* Ba2F6Hg [Immm, No. 71]: HSE06 calculated direct band gap 5.10 eV, calculated band gap in the presence of spin-orbit coupling 4.94 eV, calculated minimum direct band gap with spin-orbit coupling 4.94 eV
* K2PuCl4F2 [C2/m]: HSE06 calculated direct band gap 3.00 eV
* Ag2Si2O5 [Pbcn]: HSE06 calculated direct band gap 3.17 eV, calculated band gap in the presence of spin-orbit coupling 2.83 eV
* C8H11N5 [P-1, No. 2]: HSE06 calculated direct band gap 4.36 eV, calculated band gap in the presence of spin-orbit coupling 4.34 eV
* Ag2Sn3Te4 [C2/m, No. 12]: HSE06 calculated direct band gap 0.70 eV, calculated band gap in the presence of spin-orbit coupling 0.32 eV, calculated minimum direct band gap with spin-orbit coupling 0.63 eV
* BrIPuSe2 [P-1, No. 2]: HSE06 calculated direct band gap 0.92 eV
* lithium orthoborate [P21/c, No. 14]: r²SCAN calculated direct band gap 6.13 eV
* KLaTe2 [R-3m, No. 166]: HSE06 calculated direct band gap 2.81 eV, calculated band gap in the presence of spin-orbit coupling 1.91 eV, calculated minimum direct band gap with spin-orbit coupling 2.57 eV
* beta-sodium monouranate [Pbca, No. 61]: HSE06 calculated direct band gap 4.08 eV, calculated band gap in the presence of spin-orbit coupling 3.48 eV, calculated minimum direct band gap with spin-orbit coupling 3.48 eV
* BiCa2O4 [Fd-3m, No. 227]: r²SCAN calculated direct band gap 0.58 eV, calculated band gap in the presence of spin-orbit coupling 0.30 eV
* BiNaO12P4 [P21/c, No. 14]: HSE06 calculated direct band gap 6.30 eV, calculated band gap in the presence of spin-orbit coupling 5.36 eV, calculated minimum direct band gap with spin-orbit coupling 5.38 eV
* Np3O12Rb2Ru [R-3m, No. 166]: HSE06 calculated direct band gap 1.49 eV